First-principles data

compound; symmetry; case; method; result
Ag2Au9Sr3; C2/m, No. 12; nickel replacing gold (NiAu) (8-fold site), on 1 of 18 sublattice sites; HSE06; substitutional energy 0.9 eV
PtPd2CoSe6; R-3, No. 148; -; PET-OMat-S (machine-learned potential); bulk modulus 50 GPa
PtSrAs; -; thin (11-20)-oriented layer, around 11 Å in thickness, indices relative to the ordered structure's axes; HSE06; near-Fermi-level density of states (DOS, window half-width ≈ 0.2 eV) 0.286 states/eV per atom
InCuAgMg; F-43m, No. 216; -; TM; "near-Fermi-level density of states (DOS, window half-width ≈ 0.2 eV) 0.207 states/eV per atom; average electron speed at the Fermi level 13.50 10⁵ m/s"